Computed values

Within r2SCAN, diffusion of the pair of substitutional Mg and a vacancy on Ti sites along the (011) twin boundary in C54 TiSi2 (with a the shortest axis and c the longest) (remark: not checked against measurements) is found to have a segregation energy from the same defect in bulk TiSi2 (negative if bound) of -1.25 eV.

diffusion of the pair of substitutional As and a vacancy on Si sites along the coherent interface of C54 TiSi2(001) with O-terminated α-quartz SiO2(0001) (matched at 1:1 surface cells, rotated by 0.1°, SiO2 strained by -2.9% and -3.4%, with a the shortest axis and c the longest) was studied in r2SCAN (remark: this method missed its lab check; an idealized interface), where its segregation energy from the same defect in bulk TiSi2 (negative if bound) equals -2.40 eV.